{"compound": "Hf2N2O", "space_group": "P2/c", "method": "SevenNet-l3i5+D3(BJ) (machine-learned potential)", "volume [Å³ per atom]": 12}
{"compound": "AlGaNP", "space_group": "P3m1", "method": "PET-OMAD-S (machine-learned potential)", "remark": "without LO-TO splitting", "highest zone-center phonon frequency [cm⁻¹]": 682}
{"compound": "ordered In0.6Ga0.4P", "space_group": "R3m", "system": "under uniaxial strain of -0.75% in the [11-20] direction", "method": "PET-OMat-S (machine-learned potential)", "volume [Å³ per atom]": 24}
{"compound": "Cu2HfWO6", "space_group": "R-3", "method": "DFT-LDA", "remark": "doubtful: it includes the strain energy of another functional's geometry", "formation energy [eV per atom]": -2.3}
{"compound": "Mn2AsP2", "space_group": "P63/mmc", "system": "+2.25% biaxial strain in the (11-20) plane", "method": "rev-vdW-DF2", "density of states within about 0.2 eV of the Fermi level [states/eV per atom]": 0.744, "energy relative to the unstrained cell [meV/atom]": 9.601, "mean in-plane stress, positive in tension [GPa]": 5.214}
{"compound": "CuAu-ordered GaP0.5As0.5", "space_group": "P-4m2", "system": "under uniaxial strain of +1% in the [001] direction", "method": "GGA-PBEsol", "remark": "doubtful", "mean electronic relative permittivity": 12.34}
{"compound": "Th2Al", "space_group": "I4/mcm", "method": "r2SCAN+SOC", "computed band gap [eV]": 0.0, "experimental value": "band gap = 0 eV (C16 (Al2Cu type), a metal, no gap)"}
{"compound": "GeNi3PtSi", "space_group": "P3m1", "method": "TPSS", "volume [Å³ per atom]": 12}
{"compound": "CdCsI3", "space_group": "Pm-3m", "method": "BLYP", "Poisson's ratio (Hill average)": 0.304, "longitudinal speed of sound in a polycrystal [km/s]": 2.344, "transverse speed of sound in a polycrystal [km/s]": 1.244, "elastic Debye temperature [K]": 114.0}
{"compound": "C3GePb4", "space_group": "P-4m2", "system": "-2% (001) biaxial strain", "method": "r²SCAN", "strain normal to the (001) plane [%]": 2.189}
{"compound": "Au2Ni5", "space_group": "C2/m", "system": "(001) plane strained biaxially by -3%, remaining dimensions unchanged", "method": "GGA-PBE", "mean distance to the nearest neighbour [Å]": 2.523, "shortest distance from Ni to its first shell of neighbours [Å]": 2.495, "longest distance from Ni to its first shell of neighbours [Å]": 2.678}
{"compound": "Ag3In2Sn", "space_group": "P4/mmm", "system": "+1.5% uniaxial strain along [100]", "method": "LAK", "density of states within about 0.2 eV of the Fermi level [states/eV per atom]": 0.340}
{"compound": "Cu5Mg2", "space_group": "I4/mmm", "method": "PET-MAD-S 1.6 (machine-learned potential)", "formation energy [eV per atom]": 0.0}
{"compound": "ordered Ge1.5Si1.5N4", "space_group": "R-3m", "system": "under uniaxial strain of -2.4% in the [0001] direction", "method": "GGA-PBEsol", "mean transverse strain [%]": 0.325}
{"compound": "NbO4Ti", "space_group": "I-4m2", "method": "r²SCAN", "net magnetic moment [μB per atom]": 0.1}
{"compound": "ordered Si0.5Ge0.25Sn0.25", "space_group": "P-4m2", "system": "(001) plane strained biaxially by +2%, remaining dimensions unchanged", "method": "GFN1-xTB (tight binding)", "lowest optical phonon at the zone centre (negative if imaginary) [cm⁻¹]": 53.36}